We ran DFT-LDA on Zr2Ni (I4/mcm) (-1.2% biaxial strain in the (001) plane) and found that its DOS within ~0.2 eV of EF is 0.933 states/eV per atom, its strain energy per atom is 3.397 meV per atom and its avg. in-plane stress (+ = tension) is -2.734 GPa.